Calculated properties

CdMg2O6Zn3 (space group C2, #5) was studied in B3LYP (remark: doubtful: it includes the strain energy of another functional's geometry), where its energy of mixing from CdZnO2 and MgZnO2 in the P-4m2 structure equals 3.747 meV/atom.

MgCd2Zn3O6 (space group C2) was studied in B3LYP (remark: doubtful: it includes the strain energy of another functional's geometry), where its energy of mixing from CdZnO2 and MgZnO2 in the P-4m2 structure equals 6.355 meV/atom.